Calculated properties

[r²SCAN] Fe3RhO [Pm-3m]: main component V_zz of the EFG tensor at Fe = -0.28 ×10²¹ V/m², η_Q(Fe) = 0.00, main component V_zz of the EFG tensor at Rh = 0.00 ×10²¹ V/m², main component V_zz of the EFG tensor at O = 0.00 ×10²¹ V/m²